r2SCAN with half a core hole run on amorphous In-Zn oxide (In:Zn = 5:1), O atom (neighbours Zn at 2.07 Å (which has 5 O), In at 2.08 Å (5 O), In at 2.10 Å (6 O), In at 2.20 Å (6 O)), defect-free, quenched sample 1, 1 eV broadening, energy scale calibrated to ZnO's measured peak (remark: not checked against measurements; a learned potential made the glass) finished: X-ray absorption cross-section σ at O K-edge peak 1 of 3 = 0.97 Mb, oxygen K-edge photoabsorption cross section at peak 2 of 3 = 0.80 Mb, O K-edge XANES peak cross-section (peak 3 of 3) = 0.81 Mb
LAK with a full core hole on r2SCAN geometries run on amorphous oxide of Ga and Zn in the atomic ratio 2:1, O atom (neighbours Ga at 1.83 Å (which has 4 O), Zn at 1.89 Å (3 O), Zn at 2.06 Å (4 O); 3.32 Å from the defect) at an O vacancy (charge 0; the missing O was bonded to 2 Ga and 1 Zn; nearest metals Ga at 1.2 Å, Ga at 1.5 Å, Zn at 2.7 Å, Ga at 3.5 Å and Zn at 3.6 Å), broadening width 1 eV, energies corrected to reproduce the experimental peak in ZnO (remark: not checked against measurements; a learned potential made the glass; includes a lasting rearrangement of the glass) finished: X-ray absorption cross-section σ at O K-edge peak 1 of 3 = 1.08 Mb, oxygen K-edge photoabsorption cross section at peak 2 of 3 = 0.89 Mb, O K-edge XANES peak cross-section (peak 3 of 3) = 0.41 Mb
LAK with a full core hole on r2SCAN geometries run on amorphous oxide of In and Ga in the atomic ratio 1:5, O atom (neighbours Ga at 1.87 Å (which has 4 O), Ga at 1.88 Å (5 O), Ga at 1.91 Å (5 O)), no defects, quench #7, broadening = 1 eV, energy calibrated to expt. ZnO peak (remark: not checked against measurements; a learned potential made the glass) finished: X-ray absorption cross-section σ at O K-edge peak 1 of 3 = 1.15 Mb, oxygen K-edge photoabsorption cross section at peak 2 of 3 = 0.75 Mb, O K-edge XANES peak cross-section (peak 3 of 3) = 0.43 Mb
r2SCAN with half a core hole run on low-density amorphous InGaZnO4 (4.75 g/cm³), O atom (neighbours Ga at 1.82 Å (which has 4 O), Ga at 1.85 Å (4 O), In at 2.15 Å (5 O); 3.75 Å from the defect) at an O vacancy (charge +2; the missing O was bonded to 1 In, 1 Ga and 2 Zn; nearest metals Zn at 1.9 Å, Ga at 2.2 Å, In at 2.6 Å, Zn at 2.7 Å and Zn at 3.0 Å), broadening width 1 eV, energies corrected to reproduce the experimental peak in ZnO (remark: not checked against measurements; a learned potential made the glass; includes a lasting rearrangement of the glass) finished: X-ray absorption cross-section σ at O K-edge peak 1 of 4 = 1.08 Mb, oxygen K-edge photoabsorption cross section at peak 2 of 4 = 0.97 Mb, O K-edge XANES peak cross-section (peak 3 of 4) = 0.51 Mb, oxygen K-edge X-ray absorption cross section at peak 4 of 4 = 0.56 Mb